Calculated properties

According to r²SCAN + transition-state theory with r²SCAN vibrations, V_Pd in Pd2Si (palladium silicide) (No. 189) (remark: this method missed its lab check on diffusion in compounds; the vibrations may not be converged with the k-points; the crystal distorts easily, so it may depend on the cell; may be far off, as the crystal is nearly unstable) has a log10 of the defect diffusion coefficient along the c axis in cm²/s at 300 °C of -9.9.

At the DFT (r2SCAN) level, an H atom (neighbours In at 2.25 Å (which has 4 O); nearest O at 2.32 and 2.63 Å) with the most spin in its sphere at interstitial H (charge 0; as H on metal; nearest metals In at 2.2 Å, Ga at 2.7 Å, Ga at 2.9 Å, Zn at 3.0 Å and Zn at 3.0 Å) in amorphous oxide with a metal composition of In:Ga:Zn = 1:3:2 (remark: a learned potential made the glass; this form is never the stable one in HSE06) shows a s-projected atomic spin population (PAW sphere) of 0.321 electrons.

At the LAK ΔSCF on r²SCAN geometries level, a Ga atom (neighbours O at 1.83, 1.91 and 1.95 Å; H at 1.54 Å; nearest metal Ga at 2.68 Å; 1.54 Å from the defect) at interstitial H (charge -1; as H on metal; nearest metals Ga at 1.5 Å, Ga at 2.5 Å, Ga at 2.6 Å, Zn at 3.2 Å and Ga at 3.4 Å) in amorphous InGaZnO4 of low density (5.53 g/cm³) (remark: not checked against measurements; a learned potential made the glass; usually not the lowest form at this charge; includes a lasting rearrangement of the glass; without the cell's charged background, about 0.2 eV higher per unit of positive charge) shows a Ga 2p core-level shift (CLS) from the mean Ga binding energy in the pristine film of 0.20 eV.

According to PBE0-D3(BJ)/SMD//B3LYP-D4, the oxidation of the Ge–Si bond in the SiGe cluster model GeH3-SiH3 by H2O2 in aqueous solution (3 extra explicit H2O, [etchant] = 1 M, multistep oxidation pathway) (remark: this method missed its lab check) has a Gibbs free energy of the reactant complex relative to the separated reactants at 25 °C of 25.3 kJ/mol, a ΔG(INT) vs. separated reactants (bond intact, 25 °C) of 97.1 kJ/mol, a Gibbs energy of the second transition state relative to the separated reactants (Ge-O forms, Ge-Si breaks, O-O breaks and H transfer, 25 °C) of 121.7 kJ/mol and a free energy of the product complex with respect to the isolated reactants at 25 °C of -385.4 kJ/mol.

At the DFT (r2SCAN) level, N on C's site next to O on C's site in 4H-SiC (P63mc) (4H polytype, charge +1, C1 symmetry) shows an average O–Si bond length over 3 bonds to the defect O of 1.804 Å, an average N–Si bond length over 3 bonds to the defect N of 1.812 Å and a total spin moment m_spin of 0 μB.

At the ωB97M-V//r²SCAN+rVV10 level, CF3COOH adsorbed on α-cristobalite SiO2(101) with 4.9 single silanols per nm² (coverage 0.61 per nm², intact) (remark: the same calculation in r2SCAN+rVV10 missed its lab check) shows an adsorption energy E_ads (negative = exothermic) of -0.85 eV.

According to DFT (r2SCAN), a-InGaZnO (In:Ga:Zn = 1:3:6) with one O atom replaced by Cl (host O site with Ga/Zn/Zn/In neighbours originally at 1.85/1.96/2.05/2.63 Å, EF at CB minimum, w.r.t. ½Cl2 and ½O2) (remark: a learned potential made the glass; not checked against measurements; one site in one model) has a formation energy of the defect in the +1 charge state of 1.58 eV.

According to ωB97M-V//ωB97X-D3(BJ), the gas-phase dissociative ionization e⁻ + AlCl3(NCMe) → AlCl2(NCMe)⁺ + Cl + 2 e⁻ (NCMe: acetonitrile) (remark: not checked against measurements) has a thermochemical threshold Eth(0 K) of 10.98 eV.